Simulation summary

Calculations on Ac₅SbSe₄ (C2/m) with r2SCAN+rVV10 yield a magnetic moment per atom of 0.00 μB per atom.